Calculated properties

A surface Co atom (bonded to 9 Co, and to C and O of the adsorbate; level with the adsorbate-free surface's top heavy atom; one of 3 alike) beside intact adsorbed Mo(CO)6 on clean Co(0001) surface (coverage 1.19 per nm²) was studied in r²SCAN+rVV10 (remark: at best metastable, as a reacted form is lower), where its min. Co-Co bond distance equals 2.41 angstrom, its Co-Co bond length (max) equals 2.53 angstrom, its interatomic distance of the Co-C bond (substrate to adsorbate) equals 2.08 angstrom and its interatomic distance of the Co-O bond (substrate to adsorbate) equals 2.09 angstrom. TiO2 in the anatase structure with 1 interstitial Sc accompanying 3 Sc-for-Ti substitution per 16 formula units (lowest arrangement found, stress-free, space group P1, the ideal anatase cell's axes a ≤ b) was studied in DFT-LDA (remark: not checked against measurements; includes local shifts around the defects), where its polar displacement parallel to a averaged over titanium sites equals 0.003 angstrom, its average polar shift of Ti in the b direction equals 0.009 angstrom and its mean Ti polar displacement ⟨uc⟩ equals 0.006 angstrom. a free-standing (101) film of 5 cation layers cut from rutile (P42/mnm) GeO2 (bare) was studied in PBEsol on r²SCAN+rVV10 geometries (remark: not checked against measurements), where its surface formation energy (mean of both faces) equals 1.6 J m⁻², its energy relative to bulk rutile (P42/mnm) equals 466.3 meV per cation and its magnitude of the vacuum-level offset between the two faces equals 0.00 eV. gaseous RhCp(N2) (name: (cyclopentadienyl)(dinitrogen)rhodium) was studied in B2GP-PLYP-D3(BJ)//ωB97X-D3(BJ) (remark: not checked against measurements), where its anion vertical detachment energy equals 1.61 eV.